First-principles data

Pt4In [P4/mmm] was studied in r²SCAN, where its magnetic moment equals 0.00 μB/atom.
Within HSE, CsNd2CuSe3S [Cmcm] is found to have a formation energy of -1.75 eV atom⁻¹.
CaCu3Zn2V2O12 [Pn-3] was studied in r²SCAN, where its formation energy equals -1.76 eV atom⁻¹.
Within r²SCAN, Ba4Nb12O19 [Pmmm] is found to have an atomic volume of 13.4 Å3/atom.
Within r²SCAN, Ni2CuSi [Fm-3m] is found to have a formation energy of -0.33 eV atom⁻¹.
Within r²SCAN, ScHf2ZrN5 [Cmcm] is found to have an atomic volume of 11.9 Å3/atom.
Ti9CdTlB16 [P3m1] was studied in r²SCAN, where its atomic volume equals 9.8 Å3/atom.
NaNb2O5 [Cmcm] was studied in r²SCAN, where its atomic volume equals 13.3 Å3/atom.